DFT results

Formula	Case	Method	Remark	Result
O adsorbed on clean Al(110), coverage 2.2 nm⁻²	cell area 0.90 nm²	r²SCAN+rVV10	from a provisional projection	mean ICOHP of the intact back bonds to Al before the modification (surface Al bonded to 1 O of the added atoms) -2.21 eV; mean ICOHP of the intact back bonds to Al after the modification (surface Al bonded to 1 O of the added atoms) -1.90 eV
rearranged model of OH-containing a-Al2O3 with HCl adsorbed at an areal density of 7.2 nm⁻²	cell area 1.11 nm²	r²SCAN+rVV10	a rebuilt layer, which a real surface needn't reach; from a provisional projection; one patch of a glass that a learned potential made	mean ICOHP of the intact back bonds to Al before the modification (surface O bonded to 1 H of the added atoms) -5.92 eV; mean ICOHP of the intact back bonds to Al after the modification (surface O bonded to 1 H of the added atoms) -5.53 eV